Calculated properties

ordered chalcopyrite SnZnP₂, point defect Rh(Zn), 1 in every 10 substituted / MACE-MPA-0+D3(BJ) (machine-learned potential) / ΔE_sub: 0.38 eV
Mo₄Ta₅ (P-3m1, #164), point defect Nb(Ta) (site 3 of 3), 1 in every 20 substituted / r2SCAN+SOC (remark: doubtful: it includes the strain energy of another functional's geometry) / ΔE_sub: 0.05 eV
Al₃SrSi (I4mm, #107), point defect Zn(Si), 1 in every 5 substituted / GGA-PBEsol / ΔE_sub: -0.26 eV
CoTlB₂O₆ (R-3, #148), point defect Rh(Co), 1 in every 4 substituted / r2SCAN meta-GGA / ΔE_sub: 0.88 eV
Pd2NiSn4 (R-3m), Sb substituting for Sn (7-fold site), 1 in 16 / GGA-PBEsol / ΔE_sub: 0.22 eV
NiSi₂ (Fm-3m, #225), point defect In(Ni), 1 in every 16 substituted / r2SCAN meta-GGA / ΔE_sub: 5.26 eV
Pd₄BaB (Pnma, #62), point defect Au(Pd) (11-fold site), 1 in every 16 substituted / PET-OMat-S (machine-learned potential) / ΔE_sub: 0.06 eV
D03 GaFe₃, point defect Co(Fe) (next to 8 Fe), 1 in every 24 substituted / GGA-PBEsol / ΔE_sub: 0.18 eV
UB₂C (R-3m, #166), point defect S(C), 1 in every 6 substituted / HSE06 hybrid DFT (remark: doubtful: it includes the strain energy of another functional's geometry) / ΔE_sub: 1.16 eV
InPd₂Sb (P-6m2, #187), point defect Sn(In), 1 in every 8 substituted / HSE06 hybrid DFT / ΔE_sub: -0.13 eV
Ga₅InP₆ (R3, #146), point defect Si(In), 1 in every 4 substituted / r2SCAN+D3(BJ)-ATM (remark: doubtful) / ΔE_sub: 1.25 eV
In₄CuMg (I4/mcm, #140), point defect Au(Cu), 1 in every 4 substituted / r2SCAN meta-GGA / ΔE_sub: -0.87 eV
Sn₄CuTi (P4/mcc, #124), point defect Nb(Ti), 1 in every 4 substituted / PET-OMAD-S (machine-learned potential) / ΔE_sub: 0.31 eV
Hf2TiSe2Te4, As substituting for Te (next to 3 Hf) in a sheet, 1 in 12 / r2SCAN meta-GGA / ΔE_sub: 0.96 eV
Sc₅Si₃ (P6₃/mcm, #193), point defect Sn(Sc) (15-fold site), 1 in every 20 substituted / PET-OMAD-S (machine-learned potential) / ΔE_sub: 1.08 eV
NbTi₃Ge₅Si₃ (P2, #3), point defect Zn(Ge) (next to 4 Ge, 1 Nb, 5 Si and 4 Ti), 1 in every 15 substituted / r2SCAN meta-GGA / ΔE_sub: 0.44 eV
Al₂Ga₃BAs₆ (P3m1, #156), point defect Si(Al) (site 1 of 2), 1 in every 6 substituted / PBEsol+D3 (remark: doubtful: it includes the strain energy of another functional's geometry) / ΔE_sub: 1.54 eV
Ag8As (I4/mmm), Pt substituting for Ag (next to 11 Ag and 1 As), 1 in 24 / HSE06 hybrid DFT (remark: doubtful: it includes the strain energy of another functional's geometry) / ΔE_sub: -0.37 eV
KInGe2O6 (C2/c), Cl substituting for O (site 2 of 3), 1 in 24 / GGA-PBEsol / ΔE_sub: 2.71 eV
Ti5Se4 (I4/m), Hf substituting for Ti (7-fold site), 1 in 15 / GGA-PBEsol / ΔE_sub: 0.33 eV
YSi₃ (I4/mmm, #139), point defect Ti(Y) (17-fold site), 1 in every 8 substituted / optB88-vdW (remark: doubtful: it includes the strain energy of another functional's geometry) / ΔE_sub: 1.81 eV
MgCdZn2Te4 (Amm2), Hg substituting for Zn, 1 in 8 / AM05 (remark: doubtful: it includes the strain energy of another functional's geometry) / ΔE_sub: 0.46 eV
SrTa4O11 (P6322), Na substituting for Ta (site 1 of 2), 1 in 8 / MACE-MPA-0+D3(BJ) (machine-learned potential) / ΔE_sub: 12.97 eV
Al₆MoTi (P4/mmm, #123), point defect Hg(Al) (next to 8 Al and 4 Ti), 1 in every 24 substituted / r2SCAN meta-GGA / ΔE_sub: 1.34 eV